a-InGaZnO4, O atom (bonded to 2 In, 1 Ga and 1 Zn; 3.08 Å from the defect) at an O vacancy holding two H (charge +2; as one H on metal and a hydroxyl; the missing O was bonded to 3 In and 1 Zn; nearest metals In at 2.0 Å, In at 2.3 Å, In at 2.4 Å, Zn at 2.4 Å and Zn at 3.0 Å) by r²SCAN (remark: such values missed their lab check; a learned potential made the glass) → ¹⁷O quadrupolar coupling constant C_Q -3.04 MHz, electric-field-gradient (EFG) asymmetry η 0.64